DFT-r2SCAN run on Cs2HAuBr6 (I4/mmm), on the lattice of Cs2HAuI6 (remark: doubtful) finished: orientationally averaged effective hole mass (harmonic average) = 2.744 m₀
rVV10 run on C10H6Al2F4N4 (C2/m) finished: orientationally averaged effective hole mass (harmonic average) = 3.560 m₀, Hill-averaged shear modulus GH = 3.61 GPa, isotropic Young's modulus in the Voigt–Reuss–Hill (VRH) scheme = 9.97 GPa, Poisson's ratio (Hill) = 0.383
DFT (LDA) run on LiCdBN2 (I-4m2) finished: orientationally averaged effective hole mass (harmonic average) = 0.882 m₀, Hill-averaged shear modulus GH = 17.49 GPa, isotropic Young's modulus in the Voigt–Reuss–Hill (VRH) scheme = 49.35 GPa, elastic constant C11 = 116.5 GPa, elastic constant C12 = 64.72 GPa
TASK run on Kr (Im-3m) (remark: doubtful) finished: orientationally averaged effective hole mass (harmonic average) = 3.883 m₀
r²SCAN+D3(BJ) run on C4F6 (R-3m), 6 GPa (remark: doubtful) finished: orientationally averaged effective hole mass (harmonic average) = 4.754 m₀
DFT-PBEsol run on BaAl2HfO6 (P4/mmm) finished: orientationally averaged effective hole mass (harmonic average) = 1.997 m₀
DFT-HSE06 run on HAlSeO5 (C2/c), in the HAlSO5 lattice (remark: doubtful) finished: orientationally averaged effective hole mass (harmonic average) = 2.825 m₀
MS-PBEl run on AlPTe2Se2 (P1) (remark: doubtful) finished: orientationally averaged effective hole mass (harmonic average) = 0.925 m₀
DFT-PBEsol run on Li2Ti7Nb6O30 (P3), -4.5% uniaxial strain along [1-100], other dimensions held (remark: doubtful) finished: orientationally averaged effective hole mass (harmonic average) = 2.546 m₀
r²SCAN-L run on InAl4P4Sb (R3m), +3% (0001) biaxial strain finished: orientationally averaged effective hole mass (harmonic average) = 0.309 m₀, ΔE vs. the undeformed cell = 19.48 meV per atom, average in-plane stress (tensile positive) = 4.393 GPa
DFT-r2SCAN run on Cu2GaAlO4 (P-3m1), +1.6% (0001) biaxial strain (remark: doubtful: two programs disagree under PBEsol) finished: orientationally averaged effective hole mass (harmonic average) = 3.852 m₀
DFT-HSE06 run on CsSbSeTe (R3m) (remark: doubtful) finished: orientationally averaged effective hole mass (harmonic average) = 0.502 m₀